ωB97X-D3(BJ) gives gaseous TMCTS⁺ (doublet, cation of: 2,4,6,8-tetramethylcyclotetrasiloxane) a least positive Hirshfeld partial charge among the CH₃ groups of -0.01 e, a Hirshfeld charge of the most positive CH₃ group of 0.32 e, a least positive Hirshfeld partial charge among the SiH groups of 0.44 e, a Hirshfeld charge of the most positive SiH group of 0.64 e, a lowest O Hirshfeld atomic charge of -0.34 e and a most positive Hirshfeld charge on a single O atom of -0.31 e.
rev-vdW-DF2 gives adsorbed COOH on Rh(111) with preadsorbed Cl at 6.0 atoms/nm² (1.01 nm² cell) (remark: this method missed its lab check on clean surfaces) an E_form (ref. H₂O(g), CH₄(g), H₂(g)) of 1.32 eV and an E_ads − E_ads(clean surface), positive if weaker of 0.16 eV.
r2SCAN-D4//ωB97X-D3(BJ) predicts that electron-impact dissociative attachment of HfF₂Cl₂ gas forming HfF₂Cl and Cl⁻ (remark: not checked against measurements) has an E_th (thermochemical, 0 K) of 1.72 eV.
scalar-relativistic PBE0 gives the isolated neutral Li–Ir diatomic system (lowest electronic state found, relative to the separate atoms) (remark: not checked against measurements) an energy relative to the separated atoms at R = 0.4 Å of 716.4 eV, an energy relative to the separated atoms at R = 0.45 Å of 511.8 eV, an energy relative to the separated atoms at R = 0.5 Å of 372.4 eV and an energy relative to the separated atoms at R = 0.6 Å of 207.0 eV.
r2SCAN on r2SCAN+rVV10 geometries gives a Si atom (in SiH3; bonded to 3 H, and to O of the surface) of the adsorbed product of the step O-H* + Si2H6 → O-SiH3* + SiH4 on low-cristobalite SiO₂ (101) facet terminated by single silanols at 4.9/nm² (coverage 0.61 per nm²) (remark: the product may have lower forms) a ground-state Bader charge of Si of 2.79 e, an atoms-in-molecules (AIM) charge on Si with the core vacancy present and its charge counted of 2.23 e and a screening electrons gained by the adsorbate with the core hole (Bader count, which overstates charge transfer) of 0.23.
LDA gives polar orthorhombic (Pca21) HfO2 with Gd on 3.12% of the cation sites and Nb on 3.12% of the cation sites (stress-free, one quasi-random Hf30GdNbO64 cell, single domain, axis 1 the long one and 3 along the polarization as counted from fluorite) (remark: not checked against measurements) an elastic tensor component C11 of 420 GPa, an elastic tensor component C22 of 412 GPa, an elastic tensor component C33 of 393 GPa, an elastic tensor component C23 of 139 GPa, an elastic tensor component C13 of 133 GPa and an elastic tensor component C12 of 170 GPa.
transition-state theory on rev-vdW-DF2//r2SCAN+rVV10 predicts that MoCl5 adsorbed on a full inhibitor layer of butanal (bound by butanal → C4H7O* + ½ H2; 5.9 per nm²) on clean (110) surface of molybdenum (1.54 nm² cell, gas at 10 Pa) (remark: not checked against measurements; each molecule is taken to wait as the bound ion; it binds more strongly between the inhibitors; the adsorbed precursor is ionized, so this holds only at about one per cell; with estimated vibrations) has a log10 θ_eq of the intact molecule at 400 °C, neglecting reactions of -3.9.
rev-vdW-DF2//r2SCAN+rVV10 gives the etch step *Ga + *OH + HCl(g) + H2O(g) → *Ga-Cl + H2O(g) + H2O(g) (HCl turning OH into H2O, with H2O as the proton's relay, with its Cl going to Ga) on amorphous InGaZnO₄ with an OH coverage of 6.9 nm⁻² (1.16 nm² cell) (remark: not checked against measurements; one patch of a glass that a learned potential made; the surface is metastable, as it has a lower form) an initial-state coadsorption energy E_coads for both molecules (negative values indicate binding) of -1.03 eV, a reaction energy ΔE = E(separated products) − E(separated reactants) of -0.76 eV, a reaction energy from the separated reactants to the separated products, at the best site found of -0.75 eV, a reaction energy before product desorption, relative to the separated reactants of -1.75 eV and a desorption energy (E_des) of both product molecules of 0.99 eV.
r2SCAN+rVV10//rev-vdW-DF2 gives solid Sn(C7H11N2)2 (C7H11N2 has SMILES CN(C)Cc1ccc[n-]1) (molecular crystal, space group P21/c, 4 formula units per primitive cell) (remark: the same calculation in rev-vdW-DF2 missed its lab check on differences between like compounds) a static-lattice sublimation energy of 134.7 kJ/mol and a heat of sublimation at 298 K (approximated as static energy − 2RT) of 129.7 kJ/mol.
ωB97M-V/SMD//B3LYP-D4 predicts that the aqueous reaction HF + H16Ge10O2 (SMILES [OH][Ge]1([OH])[GeH]2[GeH2][GeH]3[GeH2][GeH]([GeH2]2)[GeH2][GeH]1[GeH2]3) → H17FGe10O2 (SMILES [OH][Ge]([OH])([F])[GeH]1[GeH2][GeH]2[GeH2][GeH2][GeH2][GeH]([GeH2]2)[GeH2]1) (undissociated molecules at 1 mol/L in pure water, no explicit solvent) (remark: checked against only a few measurements; the continuum hydrates HF too weakly) has a reaction free energy at 25 °C of -12.5 kJ/mol and an electronic energy difference ΔE_el (products minus reactants) of -46.9 kJ/mol.
HSE06-D3(BJ)//r2SCAN+rVV10 gives the reaction Si3H8(g) → SiH(SiH3)2* + H* (dissociative adsorption) at two bonded surface atoms (bare Si and bare Si) on Si(110) surface with all other surface sites capped by H (1.25 nm² cell) (remark: r2SCAN+rVV10 missed its lab check on barriers) an activation barrier relative to the adsorbed state of 0.36 eV, a transition state energy with respect to the isolated reactants of -0.48 eV, an energy barrier of the reverse step of 2.29 eV and an overall activation energy, largest rise from any state to a later one of 0.36 eV.
HSE06 gives an oxygen substitutional on fluorine (O_F) in sellaite (magnesium fluoride) (remark: the host's gap may be too narrow; not checked against measurements) a (1-/0) CTL above the VBM of 5.18 eV and a (1-/0) CTL below the CBM of 4.29 eV.
HSE06 predicts that a vanadium substitutional on tin in tetragonal rutile tin dioxide (charge +1) (remark: rough, as an atom is too loosely held to be harmonic) has a V–O bond-stretching force constant (4 nearest O neighbours) of 2.2 eV/Å² and a V–O stretching force constant for the 5th to 6th nearest O atoms of -0.3 eV/Å².
r2SCAN+rVV10 gives the reaction O-H* + HfCl4 → O-HfCl3* + HCl (first ligand exchange) on hydroxylated monoclinic ZrO2(-111), with 2.3 terminal OH, 2.3 bridging OH and 2.3 H2O per nm² (1.33 nm² cell) (remark: not checked against measurements) a reaction energy after byproduct desorption, relative to the separated reactants of -1.97 eV, a ΔE (separated reactants → adsorbed products, before desorption) of -2.33 eV and a desorption energy E_des of the gaseous product of 0.35 eV.
LDA gives wurtzite Al₀.₆₇Sc₀.₃₃N alloyed with B at 8.33% of the cation sites ((0001) film at -1% biaxial strain, one quasi-random Al28Sc16B4N48 cell) (remark: not checked against measurements) a cell length a of 3.197 Å and a lattice parameter c of 4.905 Å.
transition-state theory on HSE06-D3(BJ)//r2SCAN+rVV10 predicts that the etch step (*Ge)2GeCl2 → the surface without it + GeCl2(g) (GeCl2 leaving; once the site has reacted with 1 HCl) on (2×1) Ge(100) with Cl on every dimer atom, one each (1.28 nm² cell) (remark: r2SCAN+rVV10 missed its lab check on barriers; a lower path may exist; includes the strain of a crowded layer; the products lie above the transition state) has a log10(k [s⁻¹]) of the activated step at 25 °C of -12.1, a log10(k [s⁻¹]) of the activated step at 250 °C of -0.6 and a log10(k [s⁻¹]) of the activated step at 600 °C of 5.5.